Formula	System	Theory	Remark	Result
an interstitial O2 molecule in amorphous InGaZnO4 of low density (5.53 g/cm³)	at a site beside a void where it rests at charge 0 as a triplet O2 molecule, with O bonded to no metal, and O bonded to no metal	HSE06 (relaxed in HSE06)	a learned potential made the glass; not checked against measurements, and a related check on crystals missed; one site in one model; includes a lasting rearrangement of the glass	effective correlation energy U 0.00 eV
a Si vacancy near the interface of SiO2 on the polar faces of 4H-SiC	5.8 Å into the 4H-SiC from interface 1, the Si face, (0001), of 4H-SiC against SiO2, at a site bonded to 4 C	HSE06	one site in one model; this method missed its lab check	effective correlation energy U for defect charge q = -2 0.81 eV
•Si≡N3 defect near the interface of Si3N4 on polar-face GaN	1.0 Å into the amorphous Si3N4 from interface 2, the N face, (000-1), of GaN against Si3N4	r²SCAN	one site in one model; the same calculation in HSE06 missed its lab check	effective correlation energy U for defect charge q = 0 0.35 eV
a-InGaZnO (In:Ga:Zn = 2:3:1) with one O atom replaced by N	at an O site originally bonded to Ga at 1.88 Å, Ga at 2.02 Å, Zn at 2.12 Å, In at 2.22 Å	HSE06 (relaxed in HSE06)	a learned potential made the glass; not checked against measurements, and a related check on crystals missed; one site in one model	effective correlation energy U 0.06 eV
interstitial H near the interface of HfO2/SiO2 on Si0.75Ge0.25(001) strained to Si	6.6 Å into the Si0.75Ge0.25 from interface 4, the lower (001) face of Si0.75Ge0.25 against SiO2, bonded to 2 Si at charge +1, bonded to 1 Si at charge -1	HISS	one site in one model; the same calculation in HSE06 missed its lab check	effective correlation energy U for defect charge q = 0 -0.34 eV
Si vacancy defect near the (110) Si/SiO2 interface	4.7 Å into the Si from interface 1, at a site bonded to 4 Si	TASK	one site in one model; the same calculation in HSE06 missed its lab check	effective correlation energy U for defect charge q = -1 0.22 eV
peroxide state of self-trapped holes (charge +2) in amorphous Ga-Zn oxide with cation ratio Ga:Zn = 1:5	on atoms within a few Å of an O site at the top of the valence band, originally bonded to Zn at 1.91 Å, Zn at 1.92 Å, Zn at 2.06 Å, Zn at 2.08 Å	DD-PBE0	a learned potential made the glass; not checked against measurements, and a related check on crystals missed; a single hole may be bound too weakly; one site in one model; a lower form of another sort isn't counted	effective correlation energy U -0.53 eV
N-for-O substitution in amorphous Ga-Zn oxide with 5 Ga to every 1 Zn	at an O site originally bonded to Ga at 1.84 Å, Ga at 1.86 Å, Zn at 2.03 Å	HSE06 (relaxed in HSE06)	a learned potential made the glass; not checked against measurements, and a related check on crystals missed; one site in one model	effective correlation energy U 0.11 eV
In_Hf near the a-HfO2/a-InGaZn4O7 interface	0.7 Å into the amorphous HfO2 from interface 1, at a site bonded to 5 O	HSE06	one site in one model; this method missed its lab check	effective correlation energy U for defect charge q = 0 -0.20 eV
a-InGaZnO (In:Ga:Zn = 2:1:2) with one O atom replaced by N	at an O site originally bonded to Zn at 2.03 Å, Zn at 2.08 Å, In at 2.11 Å, In at 2.25 Å	DD-PBE0	a learned potential made the glass; not checked against measurements, and a related check on crystals missed; a single hole may be bound too weakly; one site in one model	effective correlation energy U -0.04 eV
SiO2 on Si0.75Ge0.25(001) strained to Si	Si dangling bond (backed by two Si and one Ge, a centre of the Pb family) near the interface, 0.9 Å into the Si0.75Ge0.25 from interface 1	r²SCAN	one site in one model; the same calculation in HSE06 failed its lab check on Si and SiC	effective correlation energy U for defect charge q = 0 0.62 eV
molecule of O2 occupying an interstice in an amorphous oxide of In and Zn in the atomic ratio 1:1	at a site beside a void where it rests at charge 0 as a triplet O2 molecule, with O bonded to no metal, and O bonded to no metal	HISS	a learned potential made the glass; not checked against measurements, and a related check on crystals missed; one site in one model	effective correlation energy U 2.47 eV
an interstitial O2 molecule in amorphous In-Ga-Zn oxide (In:Ga:Zn = 5:1:6)	at a site beside a void where it rests at charge 0 as a triplet O2 molecule, with O bonded to Zn at 2.27 Å, and O bonded to no metal	HSE06 (relaxed in HSE06)	a learned potential made the glass; not checked against measurements, and a related check on crystals missed; one site in one model	effective correlation energy U 0.28 eV
O2 as a molecular interstitial in an amorphous In2O3 matrix	at a site beside a void where it rests at charge 0 as a triplet O2 molecule, with O bonded to In at 2.62 Å, In at 2.64 Å, and O bonded to no metal	HSE06 (relaxed in HSE06)	a learned potential made the glass; not checked against measurements, and a related check on crystals missed; one site in one model	effective correlation energy U 0.41 eV
an O vacancy near the interface of monoclinic HfO2(001) on amorphous SiO2	1.5 Å into the monoclinic HfO2 from interface 1, at a site bonded to 3 Hf	TASK	one site in one model; the same calculation in HSE06 missed its lab check	effective correlation energy U for defect charge q = +1 0.68 eV; effective correlation energy U for defect charge q = 0 1.26 eV; effective correlation energy U for defect charge q = -1 0.71 eV
interstitial H near the interface of amorphous SiO2 on amorphous InGaZnO4	1.0 Å into the amorphous InGaZnO4 from interface 1, bonded to 1 O at charge +1, bonded to 2 Ga at charge -1	HISS	one site in one model; the same calculation in HSE06 missed its lab check	effective correlation energy U for defect charge q = 0 -4.30 eV
N on O's site in amorphous In-Zn oxide (In:Zn = 1:3)	at an O site originally bonded to Zn at 1.93 Å, Zn at 1.96 Å, In at 2.17 Å, Zn at 2.19 Å	DD-PBE0	a learned potential made the glass; not checked against measurements, and a related check on crystals missed; a single hole may be bound too weakly; one site in one model	effective correlation energy U -0.23 eV
O2 molecule at an interstitial site in amorphous InGaZnO with an In:Ga:Zn ratio of 1:2:1	mean over sites beside voids	HSE06 (relaxed in HSE06)	a learned potential made the glass; not checked against measurements, and a related check on crystals missed	effective correlation energy U 0.30 eV
O2 molecule at an interstitial site in amorphous InGaZnO with an In:Ga:Zn ratio of 3:1:1	at a site beside a void where it rests at charge 0 as a triplet O2 molecule, with O bonded to In at 2.59 Å, and O bonded to no metal	HISS	a learned potential made the glass; not checked against measurements, and a related check on crystals missed; one site in one model; includes a lasting rearrangement of the glass	effective correlation energy U 0.45 eV
V_O defect in the interface region of a-Al2O3 on a-In3GaZn2O8	0.4 Å into the amorphous Al2O3 from interface 1, at a site bonded to 3 Al	HISS	one site in one model; not converged with the cell's size; a lower structure may be missing; the same calculation in HSE06 missed its lab check	effective correlation energy U for defect charge q = +1 -2.15 eV
near-interface V_O at the 4H-SiC(0001)/Al2O3 interface	5.4 Å into the amorphous Al2O3 from interface 1, the Si face, (0001), of 4H-SiC against Al2O3, at a site bonded to 3 Al	HSE06	one site in one model; includes a wider rearrangement of the stack; a lower structure may be missing; this method missed its lab check	effective correlation energy U for defect charge q = +1 -1.14 eV
oxygen interstitial (O_i) in a-In-Ga-Zn-O with In:Ga:Zn = 1:1:2	at a site where it rests at charge 0 as a peroxide ion, with O bonded to Ga at 1.90 Å, In at 2.47 Å, and O bonded to Ga at 1.89 Å, Zn at 2.03 Å	r²SCAN	a learned potential made the glass; not checked against measurements, and a related check on crystals missed; a single hole may be bound too weakly; one site in one model; includes a lasting rearrangement of the glass; a lower form of another sort isn't counted	effective correlation energy U -1.12 eV
Si dangling bond (three Si back bonds) near the interface of HfO2/SiO2/Si(001)	0.6 Å into the Si from interface 1, the upper (001) face of Si against SiO2	r²SCAN	one site in one model; the same calculation in HSE06 failed its lab check	effective correlation energy U for defect charge q = 0 0.71 eV